{"formula": "the reaction CH3CHCHCH2* → CH2CHCHCH2* + H* on Ru(10-11)", "xc": "rev-vdW-DF2", "remark": "not checked against measurements", "reaction energy at infinite separation of the adsorbed species [eV]": -0.47}
{"formula": "clean molybdenum (110) surface", "case": "reaction Mo(NMe2)4 → Mo(NMe2)3* + NMe2* (Mo(NMe2)4 = tetrakis(dimethylamido)molybdenum), in-plane cell area 1.12 nm²", "xc": "r2SCAN+rVV10", "remark": "not checked against measurements; other bonds change too", "energy of the adsorbed products relative to the separated reactants [eV]": -5.16}
{"formula": "amorphous Si3N4 film surface with NH2 and NH site densities of 4.3 and 4.3 nm⁻², respectively", "case": "reaction N-H* + WOCl4 → N-WCl4(OH)*, in-plane cell area 1.16 nm²", "xc": "HSE06-D3(BJ)//r2SCAN+rVV10", "remark": "not checked against measurements; its edge-sharing tetrahedra may be unusually reactive; one patch of a glass that a learned potential made; other bonds change too; the slab has a lower form", "reaction energy from the separated reactants to the adsorbed products, with the surface annealed [eV]": -1.90}
{"formula": "otherwise clean 2×1-reconstructed Si(001) with the first atom's dimer partner replaced by one C atom", "case": "reaction Cl* + H* → HCl(g) (recombinative desorption) at neighbouring atoms of two dimers in one row (Si-Cl and Si-H), in-plane supercell area 2.36 nm²", "xc": "HSE06-D3(BJ)//r2SCAN+rVV10", "remark": "not checked against measurements", "E_rxn to fully separated products [eV]": 2.48}
{"formula": "dissociation of adsorbed CH2N into adsorbed HCN and H on the Hf/N-terminated HfN(100) surface", "xc": "rev-vdW-DF2", "remark": "not checked against measurements; the program warned about an electronic state", "reaction energy at infinite separation of the adsorbed species [eV]": -0.11}
{"formula": "clean tungsten (110) surface", "case": "reaction Ta(NMe2)5 → Ta(NMe2)4* + NMe2* (Ta(NMe2)5 = pentakis(dimethylamido)tantalum) at a full inhibitor layer of (dimethylamino)trimethylsilane (bound by SiMe3(NMe2) → SiC5H14N* + ½ H2; 2.0 per nm²), in-plane cell area 1.48 nm²", "xc": "r2SCAN+rVV10", "remark": "not checked against measurements; a product has no bond to the surface, and might desorb; the inhibitors move aside, over an unknown barrier", "energy of the adsorbed products relative to the separated reactants [eV]": 0.60}
{"formula": "bond scission of adsorbed CH2CHCHCH2 that gives CH2CHCCH2* and H* on iridium (111)", "xc": "optB88-vdW//rev-vdW-DF2", "remark": "not checked against measurements", "reaction energy at infinite separation of the adsorbed species [eV]": -0.25}
{"formula": "bare Cu(111)", "case": "reaction Mo(MeCp)(CO)2(NO) → Mo(MeCp)(CO)2* + NO* (Mo(MeCp)(CO)2(NO) = dicarbonyl(methylcyclopentadienyl)(nitrosyl)molybdenum), 0.88 nm² cell", "xc": "r2SCAN+rVV10", "remark": "not checked against measurements; a structure isn't fully relaxed", "energy of the adsorbed products relative to the separated reactants [eV]": -1.33}
{"formula": "the reaction Al(iPr-amd)Cl* → Al(iPr-amd)* + Cl* on Al-terminated θ-CuAl2(001)", "case": "iPr-amd: N,N'-diisopropylacetamidinate", "xc": "r2SCAN+rVV10//rev-vdW-DF2", "remark": "this method puts whole depositions too far uphill", "reaction energy at infinite separation of the adsorbed species [eV]": 0.28}
{"formula": "splitting of adsorbed C2 into 2 adsorbed carbon atoms on the (0001) surface of cobalt", "xc": "r2SCAN+rVV10//rev-vdW-DF2", "remark": "not checked against measurements", "reaction energy at infinite separation of the adsorbed species [eV]": 1.29}
{"formula": "decomposition of adsorbed SiCl(CH3)2 to adsorbed SiClCH3 and adsorbed CH3 on the Ni(111) surface", "xc": "optB88-vdW//rev-vdW-DF2", "remark": "not checked against measurements", "reaction energy at infinite separation of the adsorbed species [eV]": 0.08}
{"formula": "CH3CHC* ⟶ CH2CHC* + H* at the Si-terminated (011) facet of PtSi (lattice constants b < a < c)", "xc": "RPBE//rev-vdW-DF2", "remark": "not checked against measurements; the surface itself rearranges", "reaction energy at infinite separation of the adsorbed species [eV]": -0.11}
{"formula": "otherwise clean Ge(001)-(2×1) surface", "case": "reaction H* + Cl* → HCl(g) (recombinative desorption) at neighbouring atoms of two dimers in one row (Ge-H and Sn-Cl), in-plane supercell area 2.56 nm²", "xc": "r2SCAN+rVV10", "remark": "not checked against measurements", "E_rxn to fully separated products [eV]": 1.66, "reaction energy with products still adsorbed [eV]": 1.30, "ΔE_des of the gaseous product [eV]": 0.35}
{"formula": "splitting of chemisorbed CH3OH into adsorbed CH2OH and a hydrogen adatom on Si-terminated NiSi2(111)", "xc": "rev-vdW-DF2", "remark": "not checked against measurements", "reaction energy at infinite separation of the adsorbed species [eV]": -0.16}
{"formula": "reaction AlH(N(CH3)2)* → Al(N(CH3)2)* + H* on Al-terminated γ-TiAl(110)", "xc": "RPBE//rev-vdW-DF2", "remark": "this method puts whole depositions too far uphill", "reaction energy at infinite separation of the adsorbed species [eV]": 0.01}
{"formula": "dissociation of cyclic CH(SiH3)CHCHCHCH* into (Cp)* + SiH3* on Si-terminated TaSi2(10-12)", "xc": "RPBE//rev-vdW-DF2", "remark": "not checked against measurements; an adsorbed state has a lower form, perhaps behind a barrier", "reaction energy at infinite separation of the adsorbed species [eV]": -0.48}
{"formula": "otherwise clean Si(001)-(2×1) surface", "case": "reaction SiH2* → Si* + H2(g) (elimination from an adsorbed fragment; the group's H leaves with one of its own H atoms) bridging neighbouring atoms of two dimers in one row (Si and Si), in-plane supercell area 2.36 nm²", "xc": "HSE06-D3(BJ)//r2SCAN+rVV10", "remark": "not checked against measurements; the reference surface relaxed to a lower form", "E_rxn to fully separated products [eV]": 1.29, "reaction energy with products still adsorbed [eV]": 1.25, "ΔE_des of the gaseous product [eV]": 0.04}
{"formula": "reaction Ti(CH3CH(CH3)O)4* + H* → Ti(CH3CH(CH3)O)3* + CH3CH(CH3)OH* on Al-terminated Al3Ti(110)", "xc": "rev-vdW-DF2", "remark": "this method puts whole depositions too far uphill", "reaction energy at infinite separation of the adsorbed species [eV]": 1.03}
{"formula": "dissociation of adsorbed AlBrI3 into adsorbed AlBrI2 and I on the Al/Sc-terminated Al3Sc(111) surface", "xc": "RPBE//rev-vdW-DF2", "remark": "this method puts whole depositions too far uphill", "reaction energy at infinite separation of the adsorbed species [eV]": -0.71}
{"formula": "reaction TiCl4* + SiI3* → TiCl3* + SiClI3* on Si-terminated TiSi(210) (axes b < c < a)", "xc": "r2SCAN+rVV10//rev-vdW-DF2", "remark": "this method puts whole depositions too far uphill; an adsorbate has partly split", "reaction energy at infinite separation of the adsorbed species [eV]": 0.41}
{"formula": "SiF2CH3* ⟶ SiFCH3* + F* at the Si-terminated (011) facet of IrSi (lattice constants b < a < c)", "xc": "rev-vdW-DF2", "remark": "not checked against measurements", "reaction energy at infinite separation of the adsorbed species [eV]": -0.55}
{"formula": "silicon-rich amorphous SiN:H containing 13 at.% hydrogen (modeled as Si52N56H16)", "case": "reaction Si-N + HF → Si-F + H-N of one molecule with one Si-N bond, one representative bond, d(Si–N) = 1.75 Å, forming ∠Si–N–Si = 118° and 127°, attacked Si bound to 4 N, leaving N to 3 Si", "xc": "r2SCAN+rVV10", "remark": "this method missed its lab check on reaction energies; the glass is a bond-switching model; the attacked bond doesn't fully break", "energy change on reaction, starting from the free gas and the gas-free glass (negative when favoured) [eV]": 0.63}
{"formula": "MgF2(110)", "case": "ligand transfer F* + BCl3 → Cl* + BFCl2, which hands Cl to a top Mg atom (originally bonded to 5 F), 1.58 nm² cell", "xc": "r2SCAN+rVV10", "remark": "not checked against measurements; the ligand ends on another atom", "ΔE (separated reactants → separated products) [eV]": -0.26}
{"formula": "CH2NH2* dissociation to CH2* + NH2* on CoSi2(111)-Si", "xc": "optB88-vdW//rev-vdW-DF2", "remark": "not checked against measurements", "reaction energy at infinite separation of the adsorbed species [eV]": -0.86}
{"formula": "the reaction AlH2F* → AlH2* + F* on Rh(111)", "xc": "r2SCAN+rVV10//rev-vdW-DF2", "remark": "this method puts whole depositions too far uphill; a bond is so stretched that an adsorbate may be little more than its pieces; the slab's lower magnetic state isn't used", "reaction energy at infinite separation of the adsorbed species [eV]": 2.28}
{"formula": "the reaction SiHN(C(CH3)(NCH(CH3)2))(CH(CH3)2)* → iPr-amd* + SiH* on Co/Si-terminated CoSi(100)", "case": "iPr-amd: N,N'-diisopropylacetamidinate", "xc": "RPBE//rev-vdW-DF2", "remark": "not checked against measurements", "reaction energy at infinite separation of the adsorbed species [eV]": -0.41}
{"formula": "amorphous SiO2 with 4.1 OH per nm²", "case": "reaction [C5H13O2Si]* + Ru(tmm)(CO)3 → [C5H13O2Si]Ru(tmm)(CO)2* + CO (Ru(tmm)(CO)3 = tricarbonyl(trimethylenemethane)ruthenium) at a full inhibitor layer of trimethoxy(propyl)silane (bound by Si(nPr)(OMe)3 + H* → SiC5H13O2* + CH4O; 2.8 per nm²), 1.45 nm² cell", "xc": "r2SCAN+rVV10", "remark": "not checked against measurements; one patch of a glass that a learned potential made; the slab has a lower form", "energy of the adsorbed products relative to the separated reactants [eV]": 1.11}
{"formula": "reaction MoH2Cp2* → MoH2(Cp)* + (Cp)* on Si-terminated hexagonal MoSi2(10-11)", "xc": "r2SCAN+rVV10//rev-vdW-DF2", "remark": "this method puts whole depositions too far uphill", "reaction energy at infinite separation of the adsorbed species [eV]": -1.82}
{"formula": "elementary step SiICH2CHCH2* → CH2CHCH2* + SiI* on Si-terminated RhSi(011) in the MnP structure (b < a < c setting)", "xc": "optB88-vdW//rev-vdW-DF2", "remark": "not checked against measurements", "reaction energy at infinite separation of the adsorbed species [eV]": 0.28}
{"formula": "hydrogenated a-SiCN containing 39 atom % H (Si36N22C28H54 supercell)", "case": "reaction Si-H + HCl → Si-Cl + H2 of one molecule with one Si-H bond, at one 1.5 Å bond picked for a low product, with the attacked Si bonded to 1 H, 1 N and 2 C, and the leaving H to 1 Si", "xc": "rev-vdW-DF2 on r2SCAN+rVV10 geometries", "remark": "the same calculation in r2SCAN+rVV10 missed its lab check on reaction energies; the glass is a bond-switching model", "reaction energy E_rxn (w.r.t. the isolated molecule and bare glass, by-product outgassed, negative if downhill) [eV]": -1.19}
{"formula": "otherwise clean Si(001)-(2×1) surface", "case": "reaction F* + H* → HF(g) (recombinative desorption) at the two atoms of one dimer (Ge-F and Ge-H), in-plane supercell area 2.36 nm²", "xc": "RPBE//r2SCAN+rVV10", "remark": "not checked against measurements", "E_rxn to fully separated products [eV]": 1.07, "reaction energy with products still adsorbed [eV]": 1.04, "ΔE_des of the gaseous product [eV]": 0.03}
{"formula": "clean (110) face of SnO2 in the tetragonal rutile structure", "case": "etch step CHF3(g) → CF2 (near the surface, with no covalent bond to it) + F (on 1 Sn) + H (on 1 O) (CHF3 breaking its C-F bond), A_cell = 1.29 nm²", "xc": "rev-vdW-DF2//r2SCAN+rVV10", "remark": "not checked against measurements; sensitive to the slab's thickness; the product is barely a minimum", "E_rxn (product minus isolated reactants) [eV]": 0.14}